Calculated properties

TaVGe [P-62m] by PBEsol+SOC → density of states within about 0.4 eV of the Fermi level 0.739 states/eV per atom, largest spin moment on one atom 0.968 μB, largest orbital moment on one atom, in size 0.015 μB
Y2Pd9Te [P4/mmm], Zr_Y defect, 1/4 substitution by BEEF-vdW → density of states within about 0.4 eV of the Fermi level 0.475 states/eV per atom
Ti5VC2N4 [Cm], Hf substituting for Ti (site 4 of 5), 1 in 15 by DFT-HSE06 (remark: doubtful: it includes the strain energy of another functional's geometry) → substitution energy 0.16 eV
LaFBrI [R3m], Te_I defect, 1/7 substitution by r2SCAN+D4 → substitution energy 2.61 eV
Fe5Co3Pd2 (110) surface [P4/mmm], film 7.7 angstroms in thickness by PET-OMat-S (machine-learned potential) → surface energy 2.08 J/m2
Nb2CuAl3 (10-10) surface [P63/mmc], film 13.3 angstroms in thickness by DFT-HSE06 (remark: doubtful: it includes the strain energy of another functional's geometry) → surface energy 2.31 J/m2
MoIr5RhGa [Pmmm] by DFT-PBEsol → formation energy -0.29 eV/atom
In7PAs4Sb2 [R3m], neutral As-on-In antisite (site 3 of 7), 42-atom cell by DFT-HSE06 → calculated widest gap near the Fermi level 0.231 eV, calculated gap between filled and empty levels 0.231 eV, net spin moment of the cell 0.000 μB, largest spin moment on one atom 0.000 μB
SnPtS2Te2 [Imm2] by DFT-HSE06 (remark: doubtful: the average over energy may be far from the value at the Fermi level itself, and can even change the other way) → density of states within about 0.4 eV of the Fermi level 0.059 states/eV per atom
Ta3Mo, (001) thin film, film thickness ~11 Å, {332}-oriented with respect to the parent cubic axes by DFT-r2SCAN → work function 3.94 eV
WNi2 [P6/mmm], neutral V_W defect, in the nickel-rich limit, using a cell of 36 atoms by DFT-HSE06 (remark: doubtful: it includes the strain energy of another functional's geometry) → formation energy 4.12 eV
Cs2TlVSe4 (001) surface [I-42m], film 11.5 angstroms in thickness by DFT-HSE06 → calculated smallest direct gap 1.667 eV
Rh6B2Sn3Bi2 [P-62m], neutral V_B defect (site 2 of 2), 26 atoms/cell by DFT-r2SCAN → mean outward shift of the defect site's first shell of neighbours 0.036 Å, largest shift of a host atom 0.127 Å
Mn2ZnC (10-10) surface [P63/mmc], film 12.2 angstroms in thickness by DFT-r2SCAN → density of states within about 0.2 eV of the Fermi level 0.410 states/eV per atom, spin polarisation near the Fermi level -34.20 %, largest spin moment on one atom 3.434 μB
ordered W0.5Mo0.5S1.5Te0.5 [Pm], neutral Te_Mo defect (next to 5 S and 1 Te), 24 atoms/cell by HSEsol → calculated widest gap near the Fermi level 0.399 eV, calculated gap between filled and empty levels 0.327 eV
ordered Zr0.75Ti0.25Rh [P4/mmm], Hf_Zr defect (12-fold site), 1/12 substitution by HSE12s → density of states within about 0.4 eV of the Fermi level 0.675 states/eV per atom